monoclinic Li$_{4}$O$_{12}$Pd$_{5}$ (space group #15) by r2SCAN → net Bader charge of oxygen -0.92 e